Simulation summary

Formula, Space group, Case, Method, Remark, Result
C12H16NiO2S8, "P-1, triclinic", -, GW (G₀W₀@PBEsol), -, computed band gap 1.72 eV
Mg2VPN4, "Fmm2, orthorhombic", -, optB86b-vdW, -, magnetization M 0.00 μB/atom
Ti4C2TeSe, P-6m2, on the lattice of Zr4C2TeSe, LDA (VWN), -, computed band gap 0.00 eV
MoS2, "Pa-3, cubic", under 2 GPa pressure, LDA, doubtful: it includes the strain energy of another functional's geometry, enthalpy difference with respect to the octahedral 1T structure 358.6 meV/atom